First-principles data

Compound, Space group, System, Method, Remark, Result
near-interfacial nitrogen vacancy in the Si₄O₅N₂/Si(001) system, -, "3.0 Å into the amorphous Si4O5N2 from interface 2, at a site bonded to 3 Si", r²SCAN, one site in one model; the defect moves or rebonds away from this site; its rebonding leaves an atom further out short of a bond; the same calculation in HSE06 missed its lab check, effective U for charge state 0 0.17 eV
θ-aluminum(III) oxide, C2/m, "complex of an interstitial hydrogen atom and substitutional silicon on the aluminum site, charge 0, C1 symmetry, atom: the defect's Si, with 1 H and 4 O as neighbours", r²SCAN, -, on-site force constant along the stiffest axis (all other atoms fixed) 41.1 eV/Å²; self-force constant along the middle principal axis with the rest of the lattice frozen 36.1 eV/Å²; self-force constant along the softest principal axis with the rest of the lattice frozen 32.4 eV/Å²
an Al vacancy near the interface of Si3N4 on the polar faces of Al0.25Ga0.75N, -, "1.4 Å into the Al0.25Ga0.75N from interface 2, the N face, (000-1), of Al0.25Ga0.75N against Si3N4, at a site bonded to 4 N", HSE, one site in one model; includes a wider rearrangement of the stack; this method missed its lab check, "thermodynamic charge-state transition energy (+3/+1) from the valence band top of Al₀.₂₅Ga₀.₇₅N 1.29 eV; trap level (+3/+1) below EC of Al₀.₂₅Ga₀.₇₅N 2.43 eV; (+3/+1) charge transition level above the a-Si₃N₄ VBM 0.81 eV; thermodynamic transition level (+3/+1), energy below the conduction band minimum of amorphous Si₃N₄ 3.63 eV; thermodynamic charge-state transition energy (+1/-1) from the valence band top of Al₀.₂₅Ga₀.₇₅N 1.98 eV; trap level (+1/-1) below EC of Al₀.₂₅Ga₀.₇₅N 1.74 eV"
AlOs, Pm3̄m, "suspended (111)-oriented film, 1.82 nm in thickness,, 21 atomic layers, both faces Al-terminated, 300 K, current along [10-1]", RPBE on rescaled r2SCAN geometries, not checked against measurements, "width-normalized ballistic conductance 18.9 G₀/nm; Sharvin conductance per unit area 0.799 ×10¹⁵ S/m²; ratio of ballistic conductance per cross-sectional area to that of the bulk 0.599; conductivity ratio σ/σ_bulk assuming equal, constant relaxation times 0.316"
third intermediate in the aqueous cleavage of the Si-N bond of Si(OSiH3)2(NH2)-NHSiH3 (a cluster model of silicon oxynitride) by two HF, -, "3 further explicit waters, etchant at 1 mol/L, its parts already together, associative path; at this point: adduct", ωB97M-V/SMD//B3LYP-D4, -, Si-N WBO (bond to leaving group) 0.45; intrinsic atomic orbital partial charge on the central silicon atom 1.85 e; IAO charge on the leaving N -0.92 e
bare C54-TiSi2(001), -, "Ti atom (bonded to 4 F, and to 2 Si of the surface) of intact adsorbed TiF4, coverage 0.64 per nm²", RPBE ΔSCF on r2SCAN+rVV10 geometries, "not checked against measurements; the thin slab distorts; the surface is metastable, as it has a lower form; less sure for a transition metal in a compound", XPS chemical shift of Ti 2p3/2 vs. Ti bonded to 4 F in TiF₄(g) (adsorbate-free surface work function added) -7.68 eV
amorphous indium gallium zinc oxide with an atomic ratio of In:Ga:Zn = 2:1:3, -, "Zn atom (bonded to 4 O; 3.28 Å from the defect) at interstitial H (charge -1; as H on metal; nearest metals Zn at 1.6 Å, Zn at 1.7 Å, Ga at 2.5 Å, Zn at 2.5 Å and Ga at 3.0 Å)", r²SCAN, "not checked against measurements; a learned potential made the glass; usually not the lowest form at this charge; without the cell's charged background, about 0.2 eV higher per unit of positive charge; with the core hole its sign may differ", Zn 1s XPS binding energy shift (initial-state approximation) referenced to the mean of all Zn sites in the defect-free film 0.66 eV; defect-induced initial-state shift in the Zn 1s binding energy of the same atom 0.16 eV
the reaction chd* → cyclo[CH2CHCHCHCHCH]* + H* on Ru(0001) precovered with 5.9 CH3 per nm², -, "1.02 nm² cell, chd: 1,3-cyclohexadiene", harmonic transition-state theory on r2SCAN+rVV10//rev-vdW-DF2, "the same calculation in rev-vdW-DF2 missed its lab check on clean surfaces' barriers; any barrier to entering the layer is left out; may be too fast, as any rise to the separated fragments isn't counted", "log₁₀ of the reaction probability per gas-surface collision at 300 °C, without blocking by the layer 0.0"
columbium carbide (NbC), Fm3̄m, "silver impurity atoms dissolved, rich limits set by the pure elements or spontaneous vacancies, ignoring other compounds", r²SCAN, this method missed its lab check; this route is in doubt, "Nb-rich equilibrium activation enthalpy of diffusion via V_Nb, with its most stable site as the zero of energy 6.55 eV; activation energy for C-vacancy-mediated diffusion at equilibrium under Nb-rich conditions, referenced to the most stable site 3.40 eV; activation energy for Nb-vacancy-mediated diffusion at equilibrium under C-rich conditions, referenced to the most stable site 6.49 eV; C-rich equilibrium activation enthalpy of diffusion via V_C, with its most stable site as the zero of energy 3.58 eV"
clean (2 × 1) Si(001) surface, -, "band of the Ge-H stretch of GeH3 bonded to Si (the lower in wavenumber of 2 such; one mode per cell) at the reacting site after the step GeH4(g) → GeH3* + H* (at the two atoms of one dimer (bare Si and bare Sn)), 2.4 nm² cell", r2SCAN+rVV10, the product may have lower forms, mean internuclear distance r of the bonds taking part in the stretch 1.531 Å; bond-parallel Cartesian force constant k∥ between the two bonded atoms 15.4 eV/Å²
wurtzite ZnO with Li on 4.17% of the cation sites and compensating vacancies on 2.08% of the O sites, -, "stress-free, one quasi-random Zn46Li2O47 cell", HSE, not checked against measurements, longitudinal wave velocity along the c axis at constant electric displacement 6.28 km s⁻¹
NH₃ on CH₂CHCH₂-precovered Rh(211) (2.8 CH₂CHCH₂/nm²), -, 1.07 nm² cell, rev-vdW-DF2, -, net Bader charge of the adsorbate 0.17 e; adsorption-induced work function change -0.31 eV; ω_max of the adsorbate (harmonic) 3450 cm⁻¹